r²SCAN with half a core hole predicts that an O atom (neighbours Zn at 2.02 Å (which has 4 O), In at 2.11 Å (5 O), In at 2.12 Å (5 O), In at 2.27 Å (5 O); 2.54 Å from the defect) at an O vacancy (charge +2; the missing O was bonded to 3 In; nearest metals In at 2.1 Å, In at 2.2 Å, In at 2.2 Å, Zn at 3.0 Å and In at 3.2 Å) in a-InGaZnO₄ (broadened by 1 eV, energy scale aligned to the experimental peak of ZnO) (remark: such values missed their lab check; a learned potential made the glass) has an onset of the O K-edge absorption (where the cross-section reaches 0.25 Mb) of 531.16 eV, a centroid of the O K-edge absorption (over 528 to 548 eV) of 538.40 eV, a peak energy of the O K-edge absorption (1st of 3 peaks) of 533.5 eV, a peak energy of the O K-edge absorption (2nd of 3 peaks) of 536.8 eV and a peak energy of the O K-edge absorption (3rd of 3 peaks) of 542.3 eV.